Simulation summary

Within r2SCAN, an O atom (bonded to 4 In; 2.64 Å from the defect) at an O vacancy holding two H (charge +2; as one H on metal and a hydroxyl; the missing O was bonded to 3 In; nearest metals In at 1.8 Å, In at 2.2 Å, In at 2.3 Å, In at 3.7 Å and In at 3.7 Å) in amorphous In-Ga oxide (In:Ga = 3:1) (remark: not checked against measurements; a learned potential made the glass; without the cell's charged background, about 0.2 eV higher per unit of positive charge; with the core hole its sign may differ) is found to have an initial-state O 1s binding-energy shift (relative to its element's mean in the defect-free film) of 0.75 eV and an initial-state O 1s binding-energy shift (relative to the same atom without the defect) of 0.54 eV.
An O atom (bonded to 3 In and 1 Ga; to 2 In and 1 Ga without the defect; 2.83 Å from the defect) at an O vacancy holding one H (charge -1; as H on metal; the missing O was bonded to 2 In and 1 Ga; nearest metals Ga at 2.0 Å, In at 2.7 Å, In at 3.0 Å, In at 3.1 Å and In at 3.4 Å) in amorphous mixed oxide of indium, gallium and zinc in the atomic proportions 10:1:1 was studied in r2SCAN (remark: not checked against measurements; a learned potential made the glass; it may ionize in a larger cell; metals trap two of the electrons, and in HSE06 such forms are almost never as stable as charge +1; includes a lasting rearrangement of the glass; without the cell's charged background, about 0.2 eV higher per unit of positive charge; with the core hole its sign may differ), where its initial-state O 1s binding-energy shift (relative to its element's mean in the defect-free film) equals 0.50 eV and its initial-state O 1s binding-energy shift (relative to the same atom without the defect) equals 0.64 eV.
Within r2SCAN, an O atom (bonded to 4 Zn; 3.90 Å from the defect) at an O vacancy (charge 0; the missing O was bonded to 1 In, 1 Ga and 2 Zn; nearest metals Ga at 1.5 Å, In at 2.0 Å, Zn at 2.1 Å, Zn at 2.8 Å and Zn at 2.9 Å) in amorphous mixed oxide of indium, gallium and zinc in the atomic proportions 5:1:6 (remark: not checked against measurements; a learned potential made the glass; with the core hole its sign may differ) is found to have an initial-state O 1s binding-energy shift (relative to its element's mean in the defect-free film) of -0.36 eV and an initial-state O 1s binding-energy shift (relative to the same atom without the defect) of -0.02 eV.
Within r2SCAN, an O atom (bonded to 2 In and 1 Ga; 3.70 Å from the defect) at interstitial H (charge +1; as a hydroxyl; nearest metals Ga at 2.4 Å, Zn at 2.4 Å, In at 3.1 Å, Ga at 3.3 Å and Ga at 3.3 Å) in amorphous InGaZnO4 of low density (5.24 g/cm³) (remark: not checked against measurements; a learned potential made the glass; without the cell's charged background, about 0.2 eV higher per unit of positive charge; with the core hole its sign may differ) is found to have an initial-state O 1s binding-energy shift (relative to its element's mean in the defect-free film) of -0.19 eV and an initial-state O 1s binding-energy shift (relative to the same atom without the defect) of 0.30 eV.
Within r2SCAN, an O atom (bonded to 2 In and 1 Zn; 3.57 Å from the defect) at an O vacancy (charge 0; the missing O was bonded to 2 In and 1 Zn; nearest metals In at 1.3 Å, In at 2.2 Å, Zn at 2.8 Å, Ga at 3.2 Å and In at 3.5 Å) in amorphous In-Ga-Zn oxide (In:Ga:Zn = 3:1:1) (remark: not checked against measurements; a learned potential made the glass; includes a lasting rearrangement of the glass; with the core hole its sign may differ) is found to have an initial-state O 1s binding-energy shift (relative to its element's mean in the defect-free film) of -0.45 eV and an initial-state O 1s binding-energy shift (relative to the same atom without the defect) of -0.07 eV.
Within r2SCAN, an O atom (bonded to 3 In; to 4 In without the defect; 1.87 Å from the defect) at an O vacancy (charge +2; the missing O was bonded to 2 In and 1 Ga; nearest metals In at 2.1 Å, In at 2.2 Å, Ga at 2.2 Å, In at 3.2 Å and In at 3.9 Å) in amorphous mixed oxide of indium, gallium and zinc in the atomic proportions 4:1:1 (remark: not checked against measurements; a learned potential made the glass; without the cell's charged background, about 0.2 eV higher per unit of positive charge; with the core hole its sign may differ) is found to have an initial-state O 1s binding-energy shift (relative to its element's mean in the defect-free film) of 0.15 eV and an initial-state O 1s binding-energy shift (relative to the same atom without the defect) of 0.41 eV.
Within r2SCAN, an O atom (neighbours Zn at 1.92 Å (which has 3 O), In at 2.10 Å (5 O), In at 2.12 Å (6 O); 2.68 Å from the defect) at interstitial H (charge -1; as H on metal; nearest metals Zn at 1.7 Å, Zn at 1.7 Å, In at 2.5 Å, Ga at 3.0 Å and Zn at 3.2 Å) in amorphous mixed oxide of indium, gallium and zinc in the atomic proportions 2:1:1 (remark: not checked against measurements; a learned potential made the glass; usually not the lowest form at this charge; without the cell's charged background, about 0.2 eV higher per unit of positive charge; with the core hole its sign may differ) is found to have an initial-state O 1s binding-energy shift (relative to its element's mean in the defect-free film) of -0.54 eV and an initial-state O 1s binding-energy shift (relative to the same atom without the defect) of -0.42 eV.
Within r2SCAN, an O atom (bonded to 1 In and 3 Zn; 3.68 Å from the defect) at interstitial H (charge +1; as a hydroxyl; nearest metals Zn at 2.4 Å, Zn at 2.6 Å, Zn at 2.6 Å, In at 2.7 Å and Zn at 2.8 Å) in amorphous In-Zn-O with In:Zn = 1:2 (remark: not checked against measurements; a learned potential made the glass; without the cell's charged background, about 0.2 eV higher per unit of positive charge; with the core hole its sign may differ) is found to have an initial-state O 1s binding-energy shift (relative to its element's mean in the defect-free film) of -0.28 eV and an initial-state O 1s binding-energy shift (relative to the same atom without the defect) of 0.00 eV.
Within r2SCAN, an O atom (bonded to 2 In and 1 Zn; 3.17 Å from the defect) at an O vacancy (charge 0; the missing O was bonded to 1 Ga and 2 Zn; nearest metals Ga at 1.5 Å, Zn at 1.6 Å, Zn at 1.7 Å, Zn at 3.2 Å and Ga at 3.3 Å) in amorphous mixed oxide of indium, gallium and zinc in the atomic proportions 1:1:2 (remark: not checked against measurements; a learned potential made the glass; with the core hole its sign may differ) is found to have an initial-state O 1s binding-energy shift (relative to its element's mean in the defect-free film) of -0.64 eV and an initial-state O 1s binding-energy shift (relative to the same atom without the defect) of 0.01 eV.
An O atom (bonded to 4 In; 2.68 Å from the defect) at an O vacancy holding two H (charge 0; as two H on metals; the missing O was bonded to 4 In; nearest metals In at 2.0 Å, In at 2.1 Å, In at 2.9 Å, In at 3.2 Å and In at 3.6 Å) in amorphous In2O3 was studied in r2SCAN (remark: not checked against measurements; a learned potential made the glass; the structure isn't a minimum in HSE06; with the core hole its sign may differ), where its initial-state O 1s binding-energy shift (relative to its element's mean in the defect-free film) equals 0.80 eV and its initial-state O 1s binding-energy shift (relative to the same atom without the defect) equals 0.00 eV.
An O atom (bonded to 3 In and 1 Zn; 2.83 Å from the defect) at an O vacancy (charge 0; the missing O was bonded to 2 In and 2 Zn; nearest metals Zn at 1.8 Å, In at 1.9 Å, Zn at 2.2 Å, In at 2.5 Å and In at 2.9 Å) in amorphous mixed oxide of indium, gallium and zinc in the atomic proportions 2:1:2 was studied in r2SCAN (remark: not checked against measurements; a learned potential made the glass; it may ionize in a larger cell; with the core hole its sign may differ), where its initial-state O 1s binding-energy shift (relative to its element's mean in the defect-free film) equals 0.21 eV and its initial-state O 1s binding-energy shift (relative to the same atom without the defect) equals 0.26 eV.
An O atom (bonded to 1 In and 2 Ga; 2.79 Å from the defect) at interstitial H (charge -1; as H on metal; nearest metals In at 1.9 Å, In at 2.0 Å, Zn at 2.8 Å, In at 2.9 Å and Ga at 3.2 Å) in amorphous mixed oxide of indium, gallium and zinc in the atomic proportions 1:4:1 was studied in r2SCAN (remark: not checked against measurements; a learned potential made the glass; usually not the lowest form at this charge; without the cell's charged background, about 0.2 eV higher per unit of positive charge; with the core hole its sign may differ), where its initial-state O 1s binding-energy shift (relative to its element's mean in the defect-free film) equals -0.28 eV and its initial-state O 1s binding-energy shift (relative to the same atom without the defect) equals -0.16 eV.
An O atom (bonded to 1 In, 1 Ga and 1 Zn; 3.73 Å from the defect) at an O vacancy holding one H (charge -1; as H on metal; the missing O was bonded to 1 Ga and 2 Zn; nearest metals Ga at 1.5 Å, Zn at 1.7 Å, Zn at 1.8 Å, Zn at 2.7 Å and Ga at 3.3 Å) in amorphous mixed oxide of indium, gallium and zinc in the atomic proportions 1:3:6 was studied in r2SCAN (remark: not checked against measurements; a learned potential made the glass; metals trap two of the electrons, and in HSE06 such forms are almost never as stable as charge +1; without the cell's charged background, about 0.2 eV higher per unit of positive charge; with the core hole its sign may differ), where its initial-state O 1s binding-energy shift (relative to its element's mean in the defect-free film) equals -0.72 eV and its initial-state O 1s binding-energy shift (relative to the same atom without the defect) equals -0.29 eV.
Within r2SCAN, an O atom (bonded to 1 In and 2 Zn; to 1 In, 1 Ga and 2 Zn without the defect; 2.49 Å from the defect) at an O vacancy holding two H (charge +2; as one H on metal and a hydroxyl; the missing O was bonded to 2 In, 1 Ga and 1 Zn; nearest metals Zn at 2.0 Å, Ga at 2.1 Å, In at 2.5 Å, In at 2.9 Å and Ga at 3.2 Å) in amorphous mixed oxide of indium, gallium and zinc in the atomic proportions 1:2:1 (remark: not checked against measurements; a learned potential made the glass; without the cell's charged background, about 0.2 eV higher per unit of positive charge; with the core hole its sign may differ) is found to have an initial-state O 1s binding-energy shift (relative to its element's mean in the defect-free film) of -0.01 eV and an initial-state O 1s binding-energy shift (relative to the same atom without the defect) of 0.04 eV.
An O atom (bonded to 1 In and 3 Zn; 3.09 Å from the defect) at an O vacancy (charge +2; the missing O was bonded to 1 In, 1 Ga and 2 Zn; nearest metals Ga at 1.9 Å, In at 2.4 Å, Zn at 2.4 Å, Zn at 2.9 Å and Zn at 3.0 Å) in amorphous In-Ga-Zn oxide (In:Ga:Zn = 3:1:2) was studied in r2SCAN (remark: not checked against measurements; a learned potential made the glass; includes a lasting rearrangement of the glass; without the cell's charged background, about 0.2 eV higher per unit of positive charge; with the core hole its sign may differ), where its initial-state O 1s binding-energy shift (relative to its element's mean in the defect-free film) equals 0.34 eV and its initial-state O 1s binding-energy shift (relative to the same atom without the defect) equals 0.17 eV.
The model's only O atom bonded to three In in the amorphous InGaZnO4 in a stack of a-SiO2/a-InGaZnO4 stack (model 2) was studied in PBEsol on HSE06 geometries (remark: atoms' shifts narrowly missed their lab check; one small model of the interface), where its initial-state O 1s binding-energy shift (relative to the mean line inside the amorphous InGaZnO4) equals -0.29 eV.